Calculated properties

At the r2SCAN+rVV10 level, C14H11EuN2O11 [P-1, No. 2] shows a shortest H–O bond length of 0.97 Å, a shortest H–C bond length of 1.08 Å, a shortest C–O bond length of 1.22 Å, a shortest N–C bond length of 1.33 Å, a first-neighbor distance r(C–C) of 1.38 Å and a shortest Eu–O bond length of 2.37 Å.

At the DFT-r2SCAN level, ZrRhIrGa [I-4m2] shows a Zr 4d orbital occupancy per atom of 2.9, a centre of gravity of the occupied Zr 4d states with respect to the Fermi energy of -3.36 eV, a Rh 4d orbital occupancy per atom of 8.3, a centre of gravity of the occupied Rh 4d states with respect to the Fermi energy of -2.89 eV, an Ir 5d orbital occupancy per atom of 8.0 and a centre of gravity of the occupied Ir 5d states with respect to the Fermi energy of -3.11 eV.

According to DFT-r2SCAN, hafnium [P63/mmc, No. 194] has a volume per atom of 22.5 A^3/atom.

At the DFT-r2SCAN level, NiPd4 [R-3m, No. 166] shows a shear modulus G of 68.3 GPa, a modulus of elasticity in tension of 182 GPa, a ν of 0.33, a ρ of 11.3 g cm⁻³, a bulk modulus −V(∂P/∂V) of 183 GPa and a universal anisotropy index A^U of 0.85.

According to r2SCAN+U, Na3Fe(AsO4)(BO3) [P21/m, No. 11] has a Fe-site Vzz of -4.52 ×10²¹ V/m², a Fe-site field-gradient asymmetry parameter of 0.64, a B-site Vzz of 2.61 ×10²¹ V/m², a B-site field-gradient asymmetry parameter of 0.33, a magnitude of e²qQ/h at the B site of 2.56 MHz and a highest NQR transition frequency for B of 1.30 MHz.

At the DFT-r2SCAN level, BiZrNbO6 [P-31c] shows a Bi-site Vzz of -3.79 ×10²¹ V/m², a Bi-site field-gradient asymmetry parameter of 0.00, a magnitude of e²qQ/h at the Bi site of 38.6 MHz, a highest NQR transition frequency for Bi of 6.44 MHz, a Zr-site Vzz of 5.74 ×10²¹ V/m² and a Zr-site field-gradient asymmetry parameter of 0.00.

According to DFT-r2SCAN, Sc3HfRh2 [Pmc21, No. 26] has an average atomic basin volume of scandium from Bader analysis of 12.1 Å3, an average atomic basin volume of hafnium from Bader analysis of 17.6 Å3 and an average atomic basin volume of rhodium from Bader analysis of 31.8 Å3.

At the DFT-r2SCAN level, Sr3Pd3Cu2 [Cmcm] shows a product of resistivity and electron mean free path along the least favourable axis of 27.7 ×10⁻¹⁶ Ω m².

According to DFT-r2SCAN, TbCuGe [P63mc] (remark: metallic, and in good metals electrons carry most of the heat) has a B/G ratio of 1.71, a P-wave velocity VP of 4.26 km s⁻¹, a transverse speed of sound of 2.44 km s⁻¹, an average acoustic velocity of 2.71 km s⁻¹, a θD of 302 K and a glass limit of κ_lat of 0.71 W m⁻¹ K⁻¹.

At the r2SCAN+U shifted to the HSE06 gap level, Y2MgCrO6 [P-1, No. 2] shows a n at 589 nm along the indicatrix axis 39° from the crystallographic c axis of 2.06, a refractive index n at 38° from [010] (λ = 589 nm) of 2.24 and an index of refraction at 589 nm along a principal axis tilted 42° from a of 2.29.

According to r2SCAN+rVV10, C13H9N3O6S4 [P-1, No. 2] has a volume per atom of 11.4 A^3/atom.

As measured, Tl2SeO4 (Pnma) has a density of 6.88 g/cm³ (orthorhombic). According to DFT-r2SCAN, beta-K2SO4-type thallium selenate has a shear modulus G of 7.3 GPa, a modulus of elasticity in tension of 19.9 GPa, a ν of 0.36, a ρ of 6.92 g cm⁻³, a bulk modulus −V(∂P/∂V) of 23.6 GPa and a universal anisotropy index A^U of 0.57.